Calculated properties

Within PBEsol, La2PdCu [Amm2] is found to have a mean atomic volume of 24.3 A^3/atom.